RhRuTaGe, (100) surface slab, about 8 Å thick, with Pt for the outermost Rh by vdW-DF-C09 -> WF 4.66 eV
AlGa8Pd6 (R-3, #148), (10-11) surface, 11.7 Å film by HISS -> WF 4.40 eV
Ga2AuPt (Pmc21, #26), (110) surface, 9.3 Å film by mBEEF -> WF 4.42 eV
H2V2O5 (C2/m, #12), (100) surface, 17.9 Å film by PBEsol -> WF 5.02 eV
GaRh5Y6 (Immm, #71), (001) surface, 21.7 Å film by HSE06 -> WF 3.34 eV
La3B2N4, (100) film, about 7 Å thick, with Ce for the outermost La by PBEsol -> WF 2.81 eV
In8Sn3 (C2/m), (100) surface, 10.2 Å film by r²SCAN -> WF 3.92 eV
Zn4Pd2Ba3 (C2/m, #12), (001) surface, 8.8 Å film by HSE06 -> WF 2.58 eV
RuSrGe3 (I4mm, #107), (100) surface, 8.9 Å film by vdW-DF-cx -> WF 3.49 eV
Fe2Pd3Ni, (100) film, about 12 Å thick ({112} on the underlying tetragonal axes), with Mn for the outermost Fe by PBEsol -> WF 4.34 eV
SnCuAg2 (Pmmn, #59), (100) surface, 4.6 Å film by r²SCAN -> WF 4.46 eV
CrB (Cmcm), (100) surface, 5.8 Å film by PBEsol -> WF 4.67 eV [experiment: CrB (Cmcm): work function = 3.03 eV (298 K)]